GGA-PBEsol gives the zirconium platinum gallium antimonide Zr2Pt2GaSb (space group I-42d) (+0.8% uniaxial strain along [110]) an average volume per atom of 20.4 Å³/atom.